Calculated properties

At the ωB97M-V/C-PCM//B3LYP-D4 level, Si-O bond breaking by OH⁻ in the water-solvated Si(CH<sub>3</sub>)<sub>2</sub>(OH)-OSiH<sub>3</sub> cluster model of a low-permittivity organosilicate (1 M etchant, 3 more waters treated explicitly, associative channel) (remark: this method missed its lab check; the change with temperature is unreliable) shows a log10 of the pseudo-first-order Eyring rate constant per bond in s⁻¹ at 80 °C and 1 mol/L etchant of 2.8. According to DLPNO-CCSD(T)/CBS//B3LYP-D4 plus ωB97M-V/SMD solvation, the aqueous etch step in which HF<sub>2</sub>⁻ breaks the Si-O bond of the Si(CH<sub>3</sub>)<sub>3</sub>-OSi(OH)<sub>3</sub> cluster (a model for a silylated oxide or low-k layer) (1 M etchant, 3 more waters treated explicitly, associative channel) (remark: this method missed its lab check; the change with temperature is unreliable) has a log10 of the pseudo-first-order Eyring rate constant per bond in s⁻¹ at 80 °C and 1 mol/L etchant of -2.6. According to PBE0-D3(BJ)/SMD//B3LYP-D4, the cleavage of the Si–H bond in the silicon cluster model SiH(SiH<sub>3</sub>)<sub>2</sub>–H by NH<sub>3</sub> in aqueous solution (with 3 extra water molecules treated explicitly, 1 mol L⁻¹ etchant, direct pathway involving no adduct) (remark: this method missed its lab check; the change with temperature is unreliable; rough, as its top isn't a saddle) has a log10 of the pseudo-first-order Eyring rate constant per bond in s⁻¹ at 80 °C and 1 mol/L etchant of -11.8. At the DLPNO-CCSD(T)/CBS//B3LYP-D4 plus ωB97M-V/SMD solvation level, the Si-N bond-breaking step in wet etching of hydrogen-rich nitride or polysilazane by aqueous OH⁻ (cluster model SiH(NH<sub>2</sub>)<sub>2</sub>-NHSiH<sub>3</sub>) (1 M etchant, 3 more waters treated explicitly, associative channel) (remark: this method missed its lab check; the change with temperature is unreliable; ωB97M-V's Si-N barriers are far below those from measured etch rates) shows a log10 of the pseudo-first-order Eyring rate constant per bond in s⁻¹ at 80 °C and 1 mol/L etchant of 2.3. At the r2SCAN-D4/SMD//B3LYP-D4 level, the aqueous cleavage of the Si-O bond of SiF3-OSO2OH (a cluster model of SiO2 in sulfuric acid) by HF (3 further explicit waters, etchant at 1 mol/L, associative path) (remark: this method missed its lab check; the change with temperature is unreliable) shows a log10 of the pseudo-first-order Eyring rate constant per bond in s⁻¹ at 80 °C and 1 mol/L etchant of 10.1. According to PBE0-D3(BJ)/SMD//B3LYP-D4, the aqueous cleavage of the Si-N bond of Si(OSiH3)2(NH2)-NHSiH3 (a cluster model of silicon oxynitride) by OH⁻ (3 further explicit waters, etchant at 1 mol/L, associative path) (remark: this method missed its lab check; the change with temperature is unreliable; probably overstates the barrier, as another protonated group would leave first; ωB97M-V's Si-N barriers are far below those from measured etch rates) has a log10 of the pseudo-first-order Eyring rate constant per bond in s⁻¹ at 80 °C and 1 mol/L etchant of 3.4. According to ωB97M-V/C-PCM//B3LYP-D4, hydrolysis of the Si–Ge bond in the SiGe cluster model SiH(GeH<sub>3</sub>)<sub>2</sub>-GeH<sub>3</sub> by H2O in aqueous solution (pure water, 3 explicit water molecules added, via the associative pathway) (remark: this method missed its lab check; the change with temperature is unreliable; ωB97M-V's barriers for Ge and SiGe are far above those from measured etch rates) has a lg(k/s⁻¹) per bond from Eyring theory in pure H2O at 80 °C of -8.1 and a lg(k/s⁻¹) per bond from Eyring theory in pure H2O at 160 °C of -5.7. At the r2SCAN-D4/SMD//B3LYP-D4 level, HCl attack on a GeH<sub>2</sub>(SiH<sub>3</sub>)-OH cluster representing SiGe with Ge–O bond rupture in aqueous medium (associative reaction path, 1 M etchant as a preformed complex, 3 added explicit waters) (remark: this method missed its lab check; the change with temperature is unreliable) shows a log10 of the reaction rate per bond in 1/s from the Eyring equation at 80 °C with the preassociated etchant complex at 1 M of 8.0.